[PBEsol+DMFT] CoPtNi2Al4 (I4/mmm): largest lasting moment of a d shell in the paramagnet = 0.425 μB, largest instantaneous moment of a d shell = 1.369 μB
[PBEsol+DMFT] CoSeS (P213): largest lasting moment of a d shell in the paramagnet = 0.524 μB, largest instantaneous moment of a d shell = 1.444 μB, mass enhancement of the quasiparticles = 1.868